DFT results

ordered BaYZr0.5Ti0.5N3 (C2) was studied in HSEsol, of the electrons alone, at long wavelengths, where its birefringence equals 0.122 and its refraction index equals 2.618.
BeGeS2Cl2 (I-42d) (temperature: 300) was studied in r2SCAN meta-GGA, where its c-axis lattice thermal conductivity at 300 K from the Boltzmann transport equation with r2SCAN equals 1.29 W/m·K.
Ti3SnO8(100) surface (C2/m) was studied in r2SCAN meta-GGA, where its γ_surf equals 0.54 J/m2.
ordered Sn0.5Si3.5N5 (P21/m) (temperature: 300) was studied in r2SCAN meta-GGA, where its lattice contribution to the thermal conductivity at 300 K (directional average, single isotope per element, r2SCAN + BTE) equals 38.78 W/m·K, its four-phonon scattering fraction for heat-carrying modes at 300 K from the Boltzmann transport equation with r2SCAN equals 2.7 % and its mean free path above which phonons carry half of the heat at 300 K (Boltzmann transport, r²SCAN) equals 69.4 nm.